Calculated properties

Crystal	Space group	Theory	Shear modulus [GPa]	Young's modulus [GPa]
MnHf$_{2}$Si$_{2}$	C2/m	DFT-r2SCAN	96	234
monoclinic sodium metathioantimonite	C2/c	DFT-r2SCAN	16	40
MgCaF$_{4}$	Cmc2$_{1}$	DFT-r2SCAN	31	82
inverse spinel magnesium orthostannate	Imma	DFT-r2SCAN	75	192
Ta6Si5	Ibam	DFT-r2SCAN	118	300
Al$_{2}$CS	I$\bar{4}$2d	DFT-r2SCAN	75	186
cesium ruthenate(VI)	Pnma	DFT-r2SCAN	10	26
Al$_{2}$MnSi	P6$_{3}$/mmc	DFT-r2SCAN	85	210
dimorphite (tetraarsenic trisulfide)	Pnma	r2SCAN+D4	6	15
Ruddlesden-Popper Fe$_{2}$La$_{2}$BaO$_{7}$	-	DFT-r2SCAN	77	199
thallium antimony ditelluride	R$\bar{3}$m	DFT-r2SCAN	20	50
AgAlSeS	Cc	DFT-r2SCAN	19	52
Ru$_{7}$W	P$\bar{6}$m2	DFT-r2SCAN	198	496
magnesium hafnate	R$\bar{3}$	DFT-r2SCAN	82	211
GaAgTeSe	I2$_{1}$2$_{1}$2$_{1}$	r2SCAN+rVV10	16	43
V$_{2}$GeN	P6$_{3}$/mmc	DFT-r2SCAN	84	215